## an O vacancy with added F near the interface of amorphous Al2O3 on β-Ga2O3(-201), 0.7 Å into the amorphous Al2O3 from interface 2
HISS results
remark: one site in one model; shallow levels aren't counted
stable charge across the gap of β-Ga2O3: 1 e

## Si(100)-(2×1), with one H on each dimer atom, etch step (*Si)2(*SiH)Si• + PF5(g) → (*Si)2(*SiH)SiF + PF4(g) (the dangling bond taking F from PF5), 1.18 nm² cell
HSE06-D3(BJ)//r2SCAN+rVV10 results
remark: not checked against measurements
adsorption energy ΔE_ads of the unreacted species (more negative = more strongly bound): -0.25 eV

## an extra Hf atom in amorphous Ti42Si8N50, relaxed from the largest voids, mean over sites
DFT (r2SCAN) results
remark: a learned potential made the glass
Bader effective charge of Hf at its stable site, positive for electron loss: 2.00 e
volume assigned to hafnium at rest by Bader partitioning of the charge density: 12.2 Å³
magnetic moment of Hf at its equilibrium site: 0 μ_B
shortest interatomic distance from Hf after relaxation: 2.11 Å

## amorphous InGaO_x (In/Ga = 3/1), O atom (bonded to 4 In; 3.93 Å from the defect) at interstitial H (charge -1; as H on metal; nearest metals In at 1.7 Å, In at 2.0 Å, In at 3.0 Å, In at 3.3 Å and In at 3.4 Å)
DFT (r2SCAN) results
remark: not checked against measurements; a learned potential made the glass; usually not the lowest form at this charge; without the cell's charged background, about 0.2 eV higher per unit of positive charge; with the core hole its sign may differ
ΔEB(O 1s, initial state) with respect to the pristine-film O average: -0.05 eV
O 1s binding energy shift without final-state effects, relative to the same atom in the absence of the defect: -0.12 eV

## CdI2-type HfS2, hafnium-site titanium
hybrid DFT (HSE06) results
remark: this method missed its lab check on levels
free-to-bound emission linewidth at room temperature (hole capture in charge state -1): 0.38 eV

## (0001)-oriented wurtzite Al0.67Sc0.33N between short-circuited titanium-terminated TiN(111) electrodes, 8 cation planes thick, ordered alloy with zigzag chains of the rarer cation, rock-salt TiN strained to fit the film, abrupt single-domain model, with 1/3 N removed and 1/3 O added for each outermost cation at its top interface, polarized toward the top interface, at the interface that the polarization points away from
r2SCAN+rVV10 results
remark: not checked against measurements; the electrode is strained by up to 5.6%
interfacial Sc–Ti contact density (Sc in the film, Ti in the electrode): 14.5 per nm²
d_min(Sc_film–Ti_electrode): 2.69 Å
average contact length d_avg from scandium in the film to titanium in the electrode: 3.18 Å

## Cd-doped InAlP2 (P-4m2, 3.12% of Al sites substituted, 3.4×10²⁰ cm⁻³), periodically doped ordered alloy, neutral impurities, r2SCAN cell parameters from before doping, excluding SOC
LAK on r2SCAN geometries results
remark: not checked against measurements
VBM position above EF in the charged, jellium-compensated undoped cell with the same hole count: 0.141 eV

## Ga vacancy-H complex in the near-interface region of SiO2 on polar faces of GaN, in the GaN, 3.3 Å away from interface 1 with SiO2, gallium face (0001)
hybrid DFT (HSE06) results
remark: one site in one model
net magnetic moment (spin only) in charge state -2: 0.00 μ_B
d_min of the H atom (bond to N, q = -2): 1.028 Å
net atomic charge on the H atom from IAO population analysis, charge state -2: 0.33 e

## amorphous GaZnO_x (Ga/Zn = 1/5), O atom (of a hydroxyl; neighbours Zn at 2.01 Å (which has 4 O), Zn at 2.04 Å (4 O), Zn at 2.11 Å (4 O); H at 0.992 Å; 0.99 Å from the defect) at interstitial H (charge -1; as a hydroxyl; nearest metals Zn at 2.4 Å, Ga at 2.4 Å, Zn at 2.5 Å, Zn at 2.7 Å and Zn at 2.7 Å)
DFT (r2SCAN) results
remark: such values missed their lab check; a learned potential made the glass; metals trap two of the electrons, and in HSE06 such forms are almost never as stable as charge +1; includes a lasting rearrangement of the glass; the sign means little, as η is near 1
¹⁷O NMR quadrupolar coupling parameter C_Q: 3.69 MHz
asymmetry ηQ of the quadrupole coupling tensor: 0.82

## amorphous SiO2 with 4.1 OH per nm², band of the rock of CH3 bonded to Si (mixed with the antisymmetric Si-C stretch of CH3 bonded to Si; the 3rd highest in wavenumber of 3 such; one mode per cell) at the reacting site after the step O-H* + SiMe3(OMe) → O-SiMe2(OMe)* + CH4, 1.5 nm² cell
r2SCAN+rVV10 results
remark: one small patch, and a learned potential made the glass; the product may have lower forms
weight of the assigned motion in the band: 64 %

## Ta [P42/mnm, #136], silver hopping between interstitial positions
DFT (r2SCAN) results
Bader atomic charge of silver in the transition-state configuration: -1.21 e
μ(Ag) at the transition state: 0 μ_B
defect relaxation volume in the saddle-point configuration: 20.4 Å³
shortest Ag-Ta interatomic distance at the saddle point: 2.66 Å

## hydroxylated monoclinic-phase HfO2(-111) at 2.3 terminal plus 2.3 bridging OH per nm², reaction O-H* + O-WF5* → (O)2WF4* + HF (later ligand exchange; following O-H* + WF6 → O-WF5* + HF; the grafted W is bonded to two O of the surface), in-plane supercell area of 1.31 nm²
r2SCAN+rVV10 results
computed thin-slab band gap with surface states for the starting surface: 3.81 eV
computed thin-slab Eg at the TS including surface states: 2.71 eV
computed thin-slab band gap including surface states after the reaction and removal of any gaseous product: 2.54 eV

## a-InGaZnO (In:Ga:Zn = 2:3:1), O atom (bonded to 2 Ga and 1 Zn; 3.37 Å from the defect) at interstitial H (charge -1; as a hydroxyl; nearest metals Ga at 2.3 Å, Zn at 2.5 Å, Zn at 2.8 Å, Ga at 2.9 Å and In at 2.9 Å)
HSE06 on r2SCAN geometries results
remark: such values missed their lab check; a learned potential made the glass; it may ionize in a larger cell; metals trap two of the electrons, and in HSE06 such forms are almost never as stable as charge +1
¹⁷O NMR quadrupolar coupling parameter C_Q: 6.11 MHz

## the gas-phase ligand exchange WO2Cl2 + BBr3 → WO2BrCl + BBr2Cl
transition-state theory with Eckart tunneling on PW6B95-D3(BJ)//ωB97X-D3(BJ) results
remark: not checked against measurements
log10 of the bimolecular rate constant in cm³/(molecule·s) at 100 °C (high-pressure limit): -19.8
log10 of the bimolecular rate constant in cm³/(molecule·s) at 200 °C (high-pressure limit): -18.9
log10 of the bimolecular rate constant in cm³/(molecule·s) at 300 °C (high-pressure limit): -18.3
log10 of the bimolecular rate constant in cm³/(molecule·s) at 400 °C (high-pressure limit): -17.8

## dissociation of adsorbed HCHO into adsorbed CH2 and O on F-precovered Rh(111) (11.9 F atoms per nm²), in-plane cell area 1.01 nm²
r2SCAN+rVV10//rev-vdW-DF2 results
remark: not checked against measurements; the slab's lower magnetic state isn't used
ΔE_rxn (species adsorbed separately): 1.19 eV

## first transition state in the aqueous cleavage of the Si-O bond of SiF3-OSn(OH)3 (a cluster model of a silicate of Sn) by OH⁻, 3 further explicit waters, etchant at 1 mol/L, associative path; at this point: Si-O forms and H transfer
ωB97M-V/SMD//B3LYP-D4 results
Wiberg bond index of the Si–O bond to the leaving group: 0.84
partial charge on the central Si from IAO population analysis: 2.00 e
leaving-oxygen IAO charge: -1.07 e
bond order (Wiberg) of the nascent Si–O bond: 0.39